Computed values

Formula; System; Method; Remark; ¹⁷O quadrupolar coupling constant C_Q [MHz]
low-density amorphous structure of InGaZnO4 at 5.53 grams per cubic centimetre; "O atom (bonded to 2 In and 1 Ga; 2.95 Å from the defect) at interstitial H (charge -1; as H on metal; nearest metals In at 1.9 Å, In at 2.0 Å, Zn at 2.2 Å, Ga at 3.2 Å and Zn at 3.3 Å)"; LAK on r²SCAN geometries; "such values missed their lab check; a learned potential made the glass; usually not the lowest form at this charge"; 6.03